With LAK ΔSCF on r2SCAN geometries, we obtain for an O atom (neighbours Zn at 1.93 Å (which has 4 O), Zn at 2.04 Å (4 O), Zn at 2.09 Å (5 O), In at 2.13 Å (5 O); 2.58 Å from the defect) at an O vacancy holding one H (charge +1; as H on metal; the missing O was bonded to 2 In, 1 Ga and 1 Zn; nearest metals Ga at 2.0 Å, In at 2.3 Å, Zn at 2.3 Å, In at 2.4 Å and Zn at 3.3 Å) in amorphous form of InGaZnO₄ (remark: not checked against measurements; a learned potential made the glass; without the cell's charged background, about 0.2 eV higher per unit of positive charge) a ΔBE(O 1s) relative to the O mean in the defect-free film of 0.40 eV.
Calculations on a substitutional phosphorus impurity at the oxygen site in monoclinic HfO₂ (charge +1, on the O site with 3 Hf at 2.04 to 2.14 Å, atom: O with 1 P at 1.78 Å and 3 Hf at 2.11 to 2.23 Å, 1.8 Å from the defect) with r2SCAN ΔSCF (remark: such values missed their lab check) yield an O 1s XPS chemical shift vs. the equivalent site in the defect-free crystal of 1.58 eV, an O 1s core-level shift with respect to the site-averaged pristine bulk value of 1.34 eV, an initial-state contribution to the O 1s core-level shift relative to the same site in the perfect crystal of 1.75 eV and a screening contribution to the O 1s binding-energy shift with respect to the corresponding site in the pristine crystal of -0.17 eV.
With LAK ΔSCF on r2SCAN geometries, we obtain for an O atom (neighbours Zn at 2.02 Å (which has 4 O), In at 2.06 Å (5 O), In at 2.16 Å (4 O), In at 2.24 Å (6 O)) in non-crystalline In-Zn oxide of metal composition In:Zn = 2:1 (melt-quench model no. 1, without defects) (remark: not checked against measurements; a learned potential made the glass) a ΔBE(O 1s) relative to the O mean in the defect-free film of 0.01 eV.
With PBEsol ΔSCF on r2SCAN+rVV10 geometries, we obtain for an O atom (in C5H7O2; bonded to C, and to Si of the surface; O-C 1.30 Å, O-surface Si 1.74 Å) of reacted acetylacetone (enol) (split into C5H7O2 (on Si) and H (on O)) on dried amorphous SiO2, with strained, exposed Si and 1.4 free OH per nm² (coverage 0.69 per nm²) (remark: not checked against measurements; one small patch, and a learned potential made the glass; the surface is metastable, as it has a lower form; other products may be lower) an O 1s BE shift (ref. C-bonded O in Hacac gas) of 1.84 eV.
With r2SCAN ΔSCF on r2SCAN+rVV10 geometries, we obtain for an O atom (in ClMoO2; bonded to Mo) of the adsorbed product of the step MoO2Cl2 → MoO2Cl* + Cl* on bare Ge(100) p(2×2) surface with tilted dimers (adsorbed at a surface density of 0.78 × 10¹⁴ per cm²) (remark: not checked against measurements; the product may have lower forms; less sure, as electrons probably drifted into a level that the hole pulls down) an O 1s CLS vs. Mo-bonded O in gas-phase MoO₂Cl₂ of -2.88 eV and a core-hole screening part of the O 1s CLS relative to O bonded to Mo in an isolated MoO₂Cl₂ molecule of -2.58 eV.
Calculations on an O atom (bonded to Ru) of intact adsorbed RuO4 on amorphous Si₃N₄ (NH₂: 4.3 nm⁻², NH: 4.3 nm⁻²) (adsorbed at a surface density of 0.86 × 10¹⁴ per cm²) with PBEsol ΔSCF on r2SCAN+rVV10 geometries (remark: not checked against measurements; one small patch, and a learned potential made the glass; the surface is metastable, as it has a lower form; a bond of the surface opens; less sure, as electrons probably drifted into a level that the hole pulls down; about the mean of a spin-split line) yield an O 1s CLS vs. Ru-bonded O in gas-phase RuO₄ of -5.67 eV.
Calculations on an O atom (bonded to 5 Hf at 2.14 to 2.74 Å; 3.2 Å into the amorphous HfO2 from the interface at the N face (000-1) of GaN) in a stack of HfO₂ on (0001) GaN with HSE06 ΔSCF (remark: atoms' shifts narrowly missed their lab check; one small model of the interface) yield an O 1s chemical shift from the average binding energy in the bulk-like region of the amorphous HfO₂ of -0.26 eV.
Calculations on an O atom (bonded to C, and to Al of the surface) of intact adsorbed acetone on a-Al₂O₃ functionalized with OH at 7.2 groups/nm² (adsorbed at a surface density of 0.90 × 10¹⁴ per cm²) with HSE06 ΔSCF on r2SCAN+rVV10 geometries (remark: not checked against measurements; one small patch, and a learned potential made the glass; the surface is metastable, as it has a lower form; less sure, as electrons probably drifted into a level that the hole pulls down) yield a core-level O 1s binding-energy shift (relative to O bonded to C in gaseous acetone) of 0.90 eV.
With r2SCAN ΔSCF on HSE06 geometries, we obtain for an O atom (bonded to 2 Hf at 2.05 to 2.09 Å and 1 La at 2.25 Å; bonded to the added La; 2.0 Å into the monoclinic HfO2 from the interface) at an O vacancy with 2 La in place of 2 Hf beside it (charge 0; 0.9 Å into the monoclinic HfO2 from the interface) in a stack of monoclinic HfO2(001) on amorphous SiO2 (remark: atoms' shifts narrowly missed their lab check; one small model of the interface; includes a wider rearrangement of the stack) an O 1s core-level shift relative to the same atom in the defect-free structure of -0.06 eV.
Calculations on an O atom (bonded to 2 Si at 1.62 to 1.63 Å with an angle of 143°; 5.2 Å from the defect's centre; 4.5 Å into the amorphous SiO2 from the interface) at an O vacancy (charge 0; 4.6 Å into the amorphous SiO2 from the interface) in a stack of layer of (100)-oriented o-Hf₀.₅Zr₀.₅O₂ with an amorphous SiO₂ underlayer with HSE06 ΔSCF (remark: atoms' shifts narrowly missed their lab check; one small model of the interface; the alloy is an ordered stand-in) yield an O 1s core-level shift relative to the same atom in the defect-free structure of -0.03 eV.
Calculations on an O atom (bonded to 2 Si at 1.63 to 1.67 Å with an angle of 127°; 3.3 Å from the defect's centre; 0.9 Å into the amorphous SiO2 from the interface) at a Si dangling bond (backed by three Si, a centre of the Pb family) (charge 0; spin moment 1 μB; 0.9 Å into the Si from the interface) in a stack of SiO₂-on-silicon system with (110) substrate orientation with HSE06 ΔSCF (remark: atoms' shifts narrowly missed their lab check; one small model of the interface; the mean of any spin-split line) yield a ΔBE(O 1s) vs. the interior mean of defect-free amorphous SiO₂ of -1.01 eV.
With r2SCAN ΔSCF on HSE06 geometries, we obtain for an O atom (bonded to 4 In at 2.13 to 2.34 Å; 1.0 Å into the amorphous In2O3 from the interface) in a stack of a-HfO₂/a-In₂O₃ stack (remark: atoms' shifts narrowly missed their lab check; one small model of the interface) an O 1s chemical shift from the average binding energy in the bulk-like region of the amorphous In₂O₃ of 0.00 eV.